Calculated properties

Within r²SCAN, Sc-doped wurtzite AlN with Sc on 8.33% of cation sites (fully relaxed, single Al₄₄Sc₄N₄₈ SQS) is found to have a static permittivity perpendicular to c (at fixed strain) of 8.21 and a static permittivity along c (at fixed strain) of 10.01.
The reaction Ge2H5* → GeH* + GeH4(g) (elimination from an adsorbed fragment; the group's GeH3 leaves with one of its own H atoms) at the two atoms of one dimer (Ge-Ge2H5 and Ge-H) on otherwise hydrogen-terminated Si(001) 2x1 surface (surface supercell of 2.36 nm²) was studied in rev-vdW-DF2//r²SCAN+rVV10 (remark: not checked against measurements), where its reaction energy (to the separated products) equals 1.38 eV, its reaction energy (to the adsorbed products, before desorption) equals 1.17 eV and its desorption energy of the gaseous product equals 0.21 eV.
Migration of the S_O–V_O pair in HfO₂ in Pca2₁ (path: the lowest for long-range travel along one line, charge +2) was studied in r²SCAN (remark: a rival form or path lies close; not checked against measurements), where its migration barrier at a hydrostatic volume change of -1.5% equals 1.747 eV, its migration barrier at a hydrostatic volume change of +1.5% equals 1.536 eV, its migration barrier at -2% biaxial strain in the (001) plane equals 1.997 eV, its migration barrier at -1% strain under uniaxial stress along [100] equals 1.735 eV and its migration barrier at +1% strain under uniaxial stress along [100] equals 1.549 eV.
Within GGA-PBEsol, an unsupported (111) film with a thickness of 0.23 nm, made of Pt in Fm3̄m (1 monolayer, 300 K, transport along [12̄1]) (remark: not checked against measurements) is found to have a ballistic conductance per width (Fermi level shifted by -0.2 eV) of 9.89 G₀/nm, a ballistic conductance per width (Fermi level shifted by -0.1 eV) of 8.18 G₀/nm, a ballistic conductance per width (Fermi level shifted by +0.1 eV) of 6.90 G₀/nm and a ballistic conductance per width (Fermi level shifted by +0.2 eV) of 6.31 G₀/nm.
Within rev-vdW-DF2, CH₂C(C)CH₂* on Si-terminated t-MoSi₂(112) (remark: this method missed its lab check) is found to have a formation energy (against CH4(g) and H2(g)) of 3.83 eV.
an isolated system of one neutral scandium atom and one neutral thallium atom (spin treatment: unrestricted, state: lowest found) was studied in scalar-relativistic PBE0 (remark: unlike r2SCAN's), where its net number of unpaired spins (1.2 Å apart) equals 2.
Within r²SCAN+rVV10, HCl on mono-H-terminated Si(100)-(2×1), both dimer atoms carrying one H each (molecular adsorbate, areal density 0.85 nm⁻²) is found to have a shortest nonbonded distance from adsorbate H to surface H of 1.80 Å and a largest change in Cl-H bond length on adsorption of 0.012 Å.
Bis(ethylcyclopentadienyl)ruthenium adsorbed on a full inhibitor layer of butanethiol (bound by BuSH + OH* → C4H9S* + H2O; 5.2 per nm²), less one molecule per cell, on a-InGaZnO₄ with a surface OH coverage of 6.9 per nm² (in-plane cell area 1.16 nm², pressure of the gas 10 Pa) was studied in transition-state theory on rev-vdW-DF2//r²SCAN+rVV10 (remark: not checked against measurements; one patch of a glass that a learned potential made; the slab has a lower form; with estimated vibrations), where its log10 of the equilibrium fractional coverage by the intact molecule, ignoring reactions (250 °C) equals -9.0.
a 5-atom nickel cluster supported on monolayer HfS₂ in the 1T phase (no chemical reaction with the support) was studied in rev-vdW-DF2 (remark: the same calculation in r2SCAN+rVV10 missed its lab check; rests on an intact structure that is metastable against reacting with the surface), where its energy of the heaped or upright form less the flat-lying form equals 1.93 eV.
Within r²SCAN+rVV10, the reaction BH3(g) → BH2* + H* (dissociative adsorption; BH2 goes to the C atom and H to the Si atom) at an atom of a step's edge and the lower terrace's nearest (bare C and bare Si) on stepped 4H-SiC(0001) surface with bilayer steps, H-terminated except at the reaction site (surface supercell of 2.62 nm²) (remark: not checked against measurements) is found to have a reaction energy (from the separated reactants to the product) of -3.85 eV.
the polar Pca2₁ phase of ZrO₂ with 3.12 cat.% Ga and 3.12 cat.% Nb (zero stress, one Zr₃₀GaNbO₆₄ SQS supercell, best unconstrained minimum-energy path found for switching 32 f.u.) was studied in LDA (remark: not checked against measurements), where its switching barrier equals 18.5 meV per formula unit.
Within ωB97X-D3(BJ), gaseous MoCl4(NH2)⁺ (singlet, cation of: amidotetrachloromolybdenum) is found to have a Hirshfeld charge on the Mo atom of 0.83 e, a least positive Hirshfeld charge on one Cl atom of 0.01 e, a most positive Hirshfeld charge on one Cl atom of 0.04 e and a Hirshfeld charge on the amido ligand of 0.08 e.
the gas-phase dissociation Ru(EtCp)Et → RuEt + EtCp was studied in B2GP-PLYP-D3(BJ)//ωB97X-D3(BJ) (remark: not checked against measurements; a species has a lower, rearranged form), where its bond dissociation energy at 0 K equals 4.60 eV.
gaseous Zr(NHMe)(OMe)3⁺ (doublet, cation of: trimethoxo(methylamido)zirconium) was studied in ωB97X-D3(BJ), where its zero-point energy equals 4.845 eV.
Within rev-vdW-DF2, the surface reaction RhCl(ads) → Rh(ads) + Cl(ads) on Rh(211) (remark: this method puts whole depositions too far uphill) is found to have a reaction energy (each species adsorbed separately) of -0.03 eV.
Within r²SCAN, an In atom (bonded to 5 O; 2.78 Å from the defect) at interstitial H (charge -1; as H on metal; nearest metals In at 1.8 Å, Zn at 2.3 Å, In at 2.8 Å, Zn at 3.0 Å and Zn at 3.1 Å) in a-In–Ga–Zn–O with cation ratio In:Ga:Zn = 4:2:3 (remark: not checked against measurements; a learned potential made the glass; usually not the lowest form at this charge; without the cell's charged background, about 0.2 eV higher per unit of positive charge; with the core hole its sign may differ) is found to have an initial-state In 1s binding-energy shift (relative to its element's mean in the defect-free film) of 0.02 eV and an initial-state In 1s binding-energy shift (relative to the same atom without the defect) of 0.27 eV.